Computed values

Formula, Symmetry, Case, Method, Remark, Ionization energy [eV], experiment
zinc-blende SiGe(110) surface, #216, "slab thickness 7.9 Å, H-passivated", WC, -, 4.60, -
B2 Te5(100) surface, #87, 16.0 Å thin film, GGA-PBE, -, 4.98, -
alpha-quartz silica(0001) surface, -, 10.9 Å thin film, GGA-PBE, -, 8.32, SiO2 (amorphous): ionisation energy = 9.4 eV
LiOH, -, "neutral Li vacancy in a sheet, 24-atom cell", LDA, -, 5.63, -
wurtzite cadmium sulphide(10-10) surface, -, 14.5 Å thin film, vdW-DF2, -, 6.19, CdS (P63mc): ionisation energy = 7.21 eV
In2 Se1 Te1, #160, "ultrathin sheet, thickness 1 layer", r2SCAN+D4, doubtful, 5.63, -
As2 Be2 Ca1(11-20) surface, #164, 3.9 Å thin film, WC, -, 4.54, -
Mo2 O11 Ta2, #166, "ultrathin sheet, 2 layers thick", HSE06@PBE, -, 9.80, -
thortveitite (scandium disilicate), #12, "(110) facet, 5.1 Å thin film", GGA-PBE, -, 6.91, -
tungsten diselenide, -, ultrathin sheet, GGA-PBEsol, -, 5.20, -
CuPt-type InGaP2(11-20) surface, -, 8.0 Å thin film, GGA-PBEsol, -, 5.31, -
S3 Se1 Zn4(11-20) surface, #156, 5.7 Å thin film, r²SCAN, -, 6.37, -
Ge1 Si5(100) surface, #119, "slab thickness 7.8 Å, H-passivated", RPBE, -, 4.69, -
hexagonal lanthana(0001) surface, -, 12.4 Å thin film, PBE+D3(BJ), -, 5.57, -
Ga1 O4 Tl1 Zn1(11-20) surface, #160, 6.8 Å thin film, PBE+D3(BJ), -, 6.05, -
O5 Sn2 Zn1(001) surface, #63, 5.2 Å thin film, GGA-PBE, -, 6.12, -